Ni substituting for one Ta atom at a depth of 0.8 Å in Si-terminated TaSi2(10-12) was studied in rev-vdW-DF2, where its nearest-neighbor Ni–Ta distance equals 2.91 Å.